First-principles data

Within DFT-HSE06, O(i)^{×} in Ru2SrGeP (I4mm) (25-atom supercell, referenced to the pure elements) (remark: doubtful: it includes the strain energy of another functional's geometry) is found to have a formation energy E_f of -2.92 eV.
A (11-20) film of intermetallic La2Zr3Zn2 (ca. 8 Å thick, in the ordered crystal's own setting, outermost La sites occupied by Y) was studied in DFT-PBEsol, where its electron work function equals 3.57 eV.
Fe substituting for Mn in MnIr2Co (P4/mmm) (1 in 8) was studied in DFT-r2SCAN (remark: doubtful: the cells may be in different spin or electronic states, so their differences needn't come from the stated change), where its ΔE_sub equals 1.16 eV.
Within DFT-r2SCAN, Sc(Y) (12-fold site) in yttrium ruthenium iodide (Y3RuI3) (P2_1/m) (site fraction 1/12) is found to have a unit-cell parameter a of 8.791 Å, a length of lattice vector b of 4.222 Å, a c of 12.30 Å, a mean dopant–nearest-neighbour distance of 2.518 Å and a change in cell volume per atom of -0.269 %.